Simulation summary

slab model of the tetragonal HfO2 (101) surface (P42/nmc, free-standing, 6 cation layers), indexed on a 3.6 × 3.6 × 5.2 Å cell, with 2 H2O taken up on each face, doped with 2 La for Hf and 1 O vacancy per 45 Å² cell, dopants in the outermost cation layer at the face with the lower vacuum level before doping by PBEsol on r²SCAN+rVV10 geometries (remark: not checked against measurements; includes the doped film's leaving its phase; includes a lasting rearrangement of the host) => solution energy (hexagonal La2O3 consumed, monoclinic HfO2 formed) -0.640 eV per La
vacuum-separated ZrO2 (111) slab containing 6 cation layers and constructed from the monoclinic structure (space group P21/c), bare, doped with 1 La for Zr and 1 interstitial H per 49 Å² cell, dopants in the second cation layer by r²SCAN on r²SCAN+rVV10 geometries (remark: not checked against measurements) => dopant solution energy (H2O and hexagonal La2O3 consumed, monoclinic ZrO2 formed) -0.077 eV per La, Δ(E_vac,near − E_vac,far) on doping (faces near to and far from the dopants) 0.02 eV